DFT results

| crystal | symmetry | system | method | work function Φ [eV] |
|---|---|---|---|---|
| YNi2Si2 | I4/mmm, tetragonal | (112) surface, no spin | r2SCAN | 4.30 |
| BaPd | P6_3/mmc, hexagonal | (10-10) surface | r2SCAN | 1.85 |
| Ta2CuZn3 | P63/mmc | (11-22) surface | r2SCAN | 4.30 |
| SrSc3Te6 | C2/m, monoclinic | (10-1) surface | PBEsol | 5.26 |
| ScGaAl2 | P4/mmm, tetragonal | (111) surface | r2SCAN | 4.35 |
| Ac2AgIn | Fm-3m, cubic | (321) surface | r2SCAN+rVV10 | 3.16 |
| LaZnO | R-3m, rhombohedral | (10-17) surface | r2SCAN | 2.83 |
| Fe8Co7Ni | P4/mmm | (112) surface | r2SCAN | 4.65 |
| Zr8Tc | C2/m, monoclinic | (201) surface | r2SCAN | 3.71 |
| Hf2CN | P4/mmm | (110) surface | r2SCAN | 2.81 |
| NaSc2S3 | P-3m1, trigonal | (0001) surface | r2SCAN+rVV10 | 1.84 |
| In9O8 | Fm-3m, cubic | (100) surface | r2SCAN | 4.53 |
| Fe3Pd | Fm-3m, cubic | (311) surface | r2SCAN | 4.06 |
| ErNi2P2 | I4/mmm | (103) surface, no spin | r2SCAN | 4.06 |
| AgTe3 | R-3m | (02-21) surface | r2SCAN | 4.91 |
| TiV2Cu | P4/nmm, tetragonal | (110) surface | r2SCAN | 4.54 |